DFT results

trigonal Ag3 Ca1 Sr2 in P-3m1, No. 164 by LDA -> electronic density of states near the Fermi level (within about 0.4 eV) 0.703 states/eV per atom
(001) orthorhombic B1 Ni2 surface in Pnma, No. 62, 9.3 Å film by HSE06 (remark: doubtful: it includes the strain energy of another functional's geometry) -> surface energy γ 2.13 J/m^2